Calculated properties

| Compound | Symmetry | Case | Theory | Remark | Result |
|---|---|---|---|---|---|
| the gas-phase dissociative electron attachment e⁻ + AlF3(C2H4) → AlF3⁻ + C2H4 | - | - | PBE0-D3(BJ)//ωB97X-D3(BJ) | not checked against measurements | E_th (thermochemical, 0 K) -0.33 eV |
| monoclinic Ga2O3 | - | vacancy on the O sublattice (VO), charge +1, spin 1/2, on the O site with 3 Ga at a mean 1.91 Å, about Cs symmetry, nucleus: Ga with 3 O at 1.84 to 1.87 Å, with the most spin | HSE06 | this charge is never the stable one; the isotropic part lacks core polarization | ⁶⁹Ga isotropic hyperfine coupling 2120 MHz; ⁶⁹Ga anisotropic hyperfine parameter b (A∥ = a + 2b) 74.1 MHz |
| O-vacancy defect near the interface of an amorphous HfO2 film on amorphous InGa3Zn2O8 | - | a-HfO2 side of interface 1, d = 1.0 Å | HSE06 | one site in one model; one charge is only metastable; this method missed its lab check | E_t − E_v (+1/0), a-InGa3Zn2O8 3.94 eV |
| the reaction TaCl5* → TaCl4* + Cl* on Si-terminated TaSi2(10-12) | - | - | optB88-vdW//rev-vdW-DF2 | the same calculation in rev-vdW-DF2 missed its lab check | activation energy from the adsorbed reactant 0.27 eV; transition-state energy referenced to the vapor-phase reactant -1.39 eV |
| the gas-phase dissociative ionization e⁻ + Zn(OH)(acac) → Zn(OH) + acac⁺ (rearranged) + 2 e⁻ | - | acac: acetylacetonato | ωB97M-V//ωB97X-D3(BJ) | not checked against measurements | E_th (thermochemical, 0 K) 12.38 eV |
| H-terminated Si(001)-(2×1) except at the reaction site | - | reaction Si3H8(g) → SiH(SiH3)2* + H* (dissociative adsorption; SiH(SiH3)2 goes to the Ge atom and H to the Si atom) at the two atoms of one dimer (bare Si and bare Ge), periodic surface cell, 2.36 nm² | HSE06-D3(BJ)//r²SCAN+rVV10 | r2SCAN+rVV10 missed its lab check on barriers | E_a from the adsorbed state 0.34 eV; transition state energy with respect to the isolated reactants -0.50 eV; reverse activation barrier E_a(rev) 2.14 eV; effective energy barrier (largest climb from any state to any later state on the path) 0.34 eV |
| a free-standing (011) film of 8 cation layers cut from polar orthorhombic (Pca21) HfO2 | - | polar axis c, with 1 × (O replaced by 2 F) on each face per 37 Å² cell | r²SCAN+rVV10 | not checked against measurements; it may have no barrier to the lower form; only metastable | average bond length in cation layer 7 from the positive polar surface 2.162 Å; average bond length in cation layer 8 from the positive polar surface 2.067 Å |
| two-atom system of uncharged Kr and Ba in free space | - | lowest state found, E(AB) − E(A) − E(B) | scalar-relativistic Hartree-Fock | not checked against measurements | interaction potential at an internuclear distance of 0.8 Å 613.0 eV; interaction potential at an internuclear distance of 0.9 Å 396.9 eV; interaction potential at an internuclear distance of 1 Å 270.4 eV; interaction potential at an internuclear distance of 1.1 Å 190.0 eV; interaction potential at an internuclear distance of 1.2 Å 135.8 eV; interaction potential at an internuclear distance of 1.3 Å 97.92 eV |
| interstitial H in amorphous In-Zn-O with an In/Zn atomic ratio of 1/3 | - | charge state 0, H–Zn bonds 1.74 and 1.85 Å, H–In bond 2.13 Å, shortest H–O distance 2.18 Å | r²SCAN | a learned potential made the glass | net atomic charge of H from Bader analysis -0.24 e |
| wurtzite ZnO | P63mc | F interstitial defect (F_i), -1 charge state, 1 × 10²⁰ defects per cm³, excluding phonon scattering by free carriers | r²SCAN + T-matrix and Boltzmann transport | this method missed its lab check on dopants that give free carriers; the defect's scattering is probably a little low | mean phonon scattering rate at 1.5 THz due solely to defect-induced IFC changes 2.2 ns⁻¹; mean phonon scattering rate at 2 THz due solely to defect-induced IFC changes 6.4 ns⁻¹; mean phonon scattering rate at 3 THz due solely to defect-induced IFC changes 41 ns⁻¹; mean phonon scattering rate at 4 THz due solely to defect-induced IFC changes 57 ns⁻¹ |
| As in place of one W atom 5.1 Å below the Si-terminated tetragonal WSi2(112) surface | - | - | r²SCAN+rVV10 on rescaled rev-vdW-DF2 geometries | the same calculation in rev-vdW-DF2 missed its lab check on pure metals | E_form(As_W) with respect to AsH3(g) − 3/2 H2(g) and solid W 4.33 eV |
| aqueous [Ce(NO3)(H2O)8]²⁺ | - | capped square antiprismatic, doublet, ligand bound by 1 O; ligand, in any protonation state: nitrate | ωB97M-V/SMD//B3LYP-D4 with no outer waters | - | intrinsic atomic orbital (IAO) charge of the Ce atom 1.50 e; IAO charge on the NO3 ligand -0.75 e; mean IAO partial charge on the H₂O ligands 0.16 e; q_IAO(most positive H) 0.428 e; unpaired spin population on the Ce atom 1.01 |
| uncovered (111) face of rhodium | - | surface Rh atom (bonded to 9 Rh, and to 2 C of the adsorbate; 0.1 Å above the adsorbate-free surface's top heavy atom; one of 2 alike) beside intact adsorbed pyridine, surface coverage 1.01 nm⁻² | PBEsol ΔSCF on r²SCAN+rVV10 geometries | its lab check passed, but had no case like this | BE(Rh 3d5/2) relative to the Fermi edge with single-line experimental calibration 307.09 eV; Rh 3d5/2 core-level shift with respect to the substrate line -0.13 eV |
| gaseous MoBr(CO)4 | - | name: bromotetracarbonylmolybdenum | ωB97M-V//ωB97X-D3(BJ) | - | Mo 4d weight in the hole orbital created by vertical ionization 54 %; O 2p weight in the hole orbital created by vertical ionization 15 %; Br 4p weight in the hole orbital created by vertical ionization 15 %; C 2p weight in the hole orbital created by vertical ionization 11 %; root-mean-square radius of the orbital emptied on vertical ionisation 2.0 Å |
| aqueous cleavage of the Si-Si bond of SiF-Si at a corner of a ten-atom cage cut from silicon and capped with H, as on a (111) face (a cluster model of silicon) by F⁻ | - | extra explicit waters: 3, etchant: 1 M, mechanism: associative | PBE0-D3(BJ)/SMD//B3LYP-D4 | this method missed its lab check; in ωB97M-V/SMD it lies below a neighboring minimum, so is no barrier from that side | Gibbs energy of activation Δ‡G for TS1 measured from the isolated reactants (formation of the Si-F bond, 25 °C) 39.3 kJ mol⁻¹ |
| W_3/MgO(100) (clean surface) | - | most stable structure located, not reacted with the substrate | r²SCAN+rVV10 | this method missed its lab check; a lower structure may have been missed; the flat form isn't level | cluster binding energy per atom vs. separated adatoms on the surface (positive = bound) 2.44 eV; energy cost of splitting off one atom as an isolated adatom 3.68 eV; energy per metal atom referenced to the bulk phase of the metal 4.54 eV; E_b = (E_slab + n E_atom − E_cluster/slab)/n 3.82 eV |
| gaseous IrCl2Br | - | name: bromodichloroiridium | ωB97X-D3(BJ) | - | centre-to-ligand Ir–Cl distance 2.182 Å; iridium–bromine distance 2.311 Å; bond angle ∠(Br–Ir–Cl) 103 deg; Cl-Ir-Cl bond angle 155 deg |
| Cu | Fm-3m | H atom adsorption on the (100) surface, unreconstructed vicinal (9 -1 1) surface, steps along [011], terrace width 11.4 Å, one H per 7.6 Å of step length, H at a step site, bound to 2 step-edge and 1 step-foot Cu atoms | RPBE on rescaled PBEsol geometries | not checked against measurements | energy relative to the most stable terrace site -0.08 eV |
| two-atom system of uncharged Au and Hg in free space | - | lowest state identified, atoms colliding head-on, vs. initial relative kinetic energy | scalar-relativistic ωB97M-V | not checked against measurements | minimum interatomic separation R_min in a collision at 1 eV 2.204 Å; minimum interatomic separation R_min in a collision at 3 eV 2.055 Å; minimum interatomic separation R_min in a collision at 10 eV 1.835 Å; minimum interatomic separation R_min in a collision at 30 eV 1.598 Å; minimum interatomic separation R_min in a collision at 100 eV 1.313 Å; minimum interatomic separation R_min in a collision at 300 eV 1.054 Å |
| C in place of one Ti atom 0.2 Å below the Si/Ti-terminated Ti5Si3(0001) surface | - | C relaxes off the site | rev-vdW-DF2 | this method missed its lab check on pure metals | formation energy of substitutional C at the Ti site with respect to CH4(g) − 2 H2(g) and Ti(s) 1.45 eV; E_segr from a like site at 5.1 Å depth to this site (negative if exothermic) -1.79 eV |
| InGaZnO4 (amorphous) | - | Ga atom (bonded to 4 O; 3.28 Å from the defect) at interstitial H (charge -1; as H on metal; nearest metals Ga at 1.6 Å, Zn at 2.9 Å, Ga at 3.2 Å, In at 3.2 Å and Ga at 3.3 Å) | r²SCAN | such values missed their lab check; a learned potential made the glass; usually not the lowest form at this charge | ⁷¹Ga QCC (C_Q) 22.1 MHz; asymmetry η_Q of the quadrupole coupling tensor 0.40 |
| a-In–Ga–Zn–O with cation ratio In:Ga:Zn = 2:1:1 | - | Ga atom (bonded to 4 O; 3.46 Å from the defect) at an O vacancy (charge +2; the missing O was bonded to 2 In and 1 Zn; nearest metals In at 2.2 Å, Zn at 2.4 Å, In at 2.4 Å, In at 3.1 Å and Zn at 3.2 Å) | HSE06 on r²SCAN geometries | such values missed their lab check; a learned potential made the glass | ⁷¹Ga QCC (C_Q) 27.3 MHz |
| gas-phase dissociative ionization e⁻ + tBuCl → CH3CCl(CH2)CH3⁺ (rearranged) + H + 2 e⁻ | - | parent molecule: tert-butyl chloride | PBE0-D3(BJ)//ωB97X-D3(BJ) | - | E_th (thermochemical, 0 K) 11.10 eV |
| two-atom system of uncharged Ni and Tc in free space | - | state: lowest found, ratio: interaction energy / unscreened nuclear repulsion energy | scalar-relativistic r²SCAN | not checked against measurements | screening function Φ(R = 0.7 Å) 0.0220; screening function Φ(R = 0.8 Å) 0.0142 |